Computed values

1. Cs4SnGe8 (space group Cm): r2SCAN average volume per atom 38 Å³ per atom
2. La3Zr5Ta2 (space group Pmc21): r2SCAN formation energy from the elements 0.1 eV atom⁻¹
3. Be4P2S (space group P42/nmc): r²SCAN+rVV10 average volume per atom 13 Å³ per atom
4. Mg19P2N10Te (space group P63/mmc), (0001) surface: r2SCAN (remark: may be polar) surface energy γ 1.2 J m⁻²
5. In3Ga2Sb5 (space group C2): r²SCAN+rVV10 formation energy from the elements -0.2 eV atom⁻¹
6. RuOs2O6 (space group P42/mnm): r2SCAN (remark: the magnetic order is undecided) largest atomic magnetic moment 0.23 Bohr magnetons, volume magnetization μ_0M 0.01 T, unsigned degree of spin polarisation at E_F 7 %, energy advantage of parallel spin alignment over the best alternative arrangement 0.3 meV per magnetic atom
7. GaAlP2 (space group P-4m2): r2SCAN shear modulus G 54 GPa, Young's modulus E 136 GPa
8. Nb2FeCo (space group Cm): r2SCAN formation energy from the elements -0.1 eV atom⁻¹